Sn2Si3Ge5 [No. 8], Sb_Sn center (site 2 of 2), substituted fraction x = 1/6 by r2SCAN (remark: doubtful: it includes the strain energy of another functional's geometry) => substitution energy 0.65 eV
trigonal Te [P3121], neutral O interstitial, 27-atom cell by PBEsol => largest displacement magnitude among host-lattice atoms 0.416 Å
TaNbP4 [No. 8] by PBE => ΔEf -0.73 eV per atom
ZrTiSi4 [Amm2], neutral Ti vacancy, 30-atom cell by PBE => N(E) within ~0.4 eV of EF 0.265 states/eV per atom